| formula | symmetry | theory | site moments (Y) [μB] | site moments (Sn) [μB] | site moments (Sb) [μB] |
|---|---|---|---|---|---|
| SbSn2Y4 | I-42d | r2SCAN meta-GGA | 0.13 | -0.05 | -0.03 |